With r2SCAN with spin-orbit coupling, by independent particles and with the shift to G0W0's gap, at long wavelengths, we obtain for MgTeCl6 in R3 (gap: G0W0, wavelength: 230, thickness: 500) a long-wave refractive index by independent particles with spin-orbit coupling of 1.99 and a long-wave birefringence by independent particles with spin-orbit coupling of 0.044.
Calculations on KNaSb2S4 in C2 (gap: HSE06, wavelength: 589, thickness: 500) with r2SCAN with spin-orbit coupling, by independent particles and with the shift to HSE06's gap, at long wavelengths yield a long-wave refractive index by independent particles with spin-orbit coupling of 2.55 and a long-wave birefringence by independent particles with spin-orbit coupling of 0.527.
Calculations on cesium dibromochloride (CsBr2Cl) in Pmc2_1 (gap: HSE06, wavelength: 589, thickness: 500) with r2SCAN with spin-orbit coupling, by independent particles and with the shift to HSE06's gap, at long wavelengths yield a long-wave refractive index by independent particles with spin-orbit coupling of 2.04 and a long-wave birefringence by independent particles with spin-orbit coupling of 0.711.
With r2SCAN with spin-orbit coupling, by independent particles and with the shift to HSE06's gap, at long wavelengths, we obtain for Zn6Ge3Se5S7 in Cm (gap: HSE06, wavelength: 589, thickness: 500) a long-wave refractive index by independent particles with spin-orbit coupling of 2.43 and a long-wave birefringence by independent particles with spin-orbit coupling of 0.042.
With r2SCAN with spin-orbit coupling, by independent particles and with the shift to HSE06's gap, at long wavelengths, we obtain for Ca4AsCl5 in P-3m1 (gap: HSE06, wavelength: 589, thickness: 500) a long-wave refractive index by independent particles with spin-orbit coupling of 1.88 and a long-wave birefringence by independent particles with spin-orbit coupling of 0.008.
Calculations on Cs2Ag3I7 in Pm (gap: HSE06, wavelength: 589, thickness: 500) with r2SCAN with spin-orbit coupling, by independent particles and with the shift to HSE06's gap, at long wavelengths yield a long-wave refractive index by independent particles with spin-orbit coupling of 2.33 and a long-wave birefringence by independent particles with spin-orbit coupling of 0.979.
With r2SCAN with spin-orbit coupling, by independent particles and with the shift to r2SCAN+rVV10's gap, at long wavelengths, we obtain for Bi2AuGeSe5 in P2/m (gap: own, wavelength: 589, thickness: 500) a long-wave refractive index by independent particles with spin-orbit coupling of 5.20 and a long-wave birefringence by independent particles with spin-orbit coupling of 0.981.